DFT results

With r²SCAN+rVV10, we obtain for the reaction N-H* + InMe3 → N-InMe2* + CH4 (first ligand exchange) on TiN(111), with a full layer of NH in the places of the next N (0.93 nm² cell) a R(H-C) in the transition-state geometry, new bond of 1.51 Å, a R(In-N) in the transition-state geometry, new bond of 2.43 Å, a d(N–H) at the TS (bond cleaved) of 1.25 Å, a d(In–C) at the TS (bond cleaved) of 2.49 Å and a lower limit of the transition-state imaginary frequency of 1223 cm⁻¹.